Computed values

orthorhombic AgPuTiS$_{4}$ [Imma]; r²SCAN; Pu magnetic moment: 4.49 Bohr magnetons; Ti magnetic moment: 0.28 Bohr magnetons